First-principles data

compound; case; method; remark; ΔE_sub [eV]
orthorhombic SiS2; Ru on the Si site, 1 in 16; LDA; doubtful: it includes the strain energy of another functional's geometry; 3.11